Simulation summary

InGaZnO4 (amorphous), In atom (bonded to 4 O and 1 H; to 5 O without the defect; 2.04 Å from the defect) at an O vacancy holding one H (charge +1; as H on metal; the missing O was bonded to 1 In and 3 Zn; nearest metals Zn at 1.9 Å, Zn at 2.0 Å, In at 2.0 Å, Zn at 2.8 Å and Zn at 3.3 Å)
functional: r2SCAN
remark: such values missed their lab check, which had only other elements; a learned potential made the glass; includes a lasting rearrangement of the glass
¹¹⁵In quadrupolar coupling constant C_Q: 218 MHz
η_Q: 0.31